Computed values

PBEsol on r2SCAN geometries predicts that the recoil ejection of O from the surface of bare bixbyite In2O3(111) (kick 50° from the outward normal at a random open azimuth to the O atom, which has 3 O-In bonds to the surface and is outermost, 1.78 nm² cell at 0 K) (remark: not checked against measurements; not converged with the k-mesh) has an unrelaxed removal energy of neutral O (all atoms fixed) of 6.04 eV.